Sr₂Pt₃AuGe₄ (strontium platinum gold germanide) (space group P4̄m2), indium-for-gold substitution (In(Au)), substituted fraction x = 1/4 | r2SCAN+SOC | electronic DOS in a window of about ±0.4 eV centered on the Fermi energy 0.407 states/eV per atom
Ta4AlSi (space group I422), Ti substituting for Ta, 1 in 16 | BEEF-vdW | electronic DOS in a window of about ±0.4 eV centered on the Fermi energy 0.615 states/eV per atom
rhombohedral CuLaO₃, chlorine-for-oxygen substitution (Cl(O)), substituted fraction x = 1/24 | r2SCAN+D3(BJ)-ATM | electronic DOS in a window of about ±0.4 eV centered on the Fermi energy 0.261 states/eV per atom
Ge₅Te₆ (space group C2/m), antimony-for-germanium substitution (Sb(Ge)) (site 2 of 3), substituted fraction x = 1/15 | DFT (LDA) | electronic DOS in a window of about ±0.4 eV centered on the Fermi energy 0.453 states/eV per atom
MgTiZn6 (space group P4/mmm), neutral Mg-on-Ti antisite, 32-atom cell | DFT (r2SCAN) | electronic DOS in a window of about ±0.4 eV centered on the Fermi energy 0.424 states/eV per atom
Sr₇Pd₂Ag₂ intermetallic (space group Imm2) | WC | electronic DOS in a window of about ±0.4 eV centered on the Fermi energy 0.565 states/eV per atom
Y₆AsSe₅ (space group C2/m), nitrogen-for-selenium substitution (N(Se)) (site 2 of 3), substituted fraction x = 1/15 | DFT (r2SCAN) | electronic DOS in a window of about ±0.4 eV centered on the Fermi energy 0.398 states/eV per atom
Sn₉Cu₁₀Cd₂Au₃La₆ (space group P2), two widely spaced dopants | DFT (r2SCAN) | electronic DOS in a window of about ±0.4 eV centered on the Fermi energy 0.420 states/eV per atom
MgScGa intermetallic (space group P6₃/mmc), neutral gallium antisite on the scandium site (Ga(Sc)), 36-atom simulation cell | DFT-PBEsol | electronic DOS in a window of about ±0.4 eV centered on the Fermi energy 0.400 states/eV per atom
A15 V3Ge (space group Pm-3n), Re substituting for V, 1 in 24 | DFT (r2SCAN) | electronic DOS in a window of about ±0.4 eV centered on the Fermi energy 1.098 states/eV per atom
WRu₂Zn intermetallic (space group Fm3̄m), neutral zinc vacancy (V(Zn)), 32-atom simulation cell | DFT (r2SCAN) | electronic DOS in a window of about ±0.4 eV centered on the Fermi energy 0.304 states/eV per atom
Ti₃WMo₂B₄ (titanium tungsten molybdenum boride) (space group Amm2), neutral boron vacancy (V(B)) (site 1 of 3), 30-atom simulation cell | r2SCAN+SOC | electronic DOS in a window of about ±0.4 eV centered on the Fermi energy 0.418 states/eV per atom